DFT results

YIn2Sc3Pd6 (space group Immm); GGA-PBEsol; mean density of states in a window of roughly ±0.4 eV centred on E_F: 0.560 states/eV per atom; polycrystalline shear modulus in the Voigt-Reuss-Hill approximation: 35.72 GPa; Hill-averaged Young's modulus: 97.80 GPa; frequency of the highest optical mode at Γ in the computed cell: 255.5 cm^-1; Hill-averaged Poisson ratio: 0.369; polycrystalline longitudinal sound velocity: 4.494 km s⁻¹